DFT results

the study of adsorption in HSE06+D4 (starting from r²SCAN's structures) predicts that the (001) facet of C26H26O2N10S14 (P-1, triclinic) has an adsorption energy of H2O by HSE06+D4 of -0.39 eV.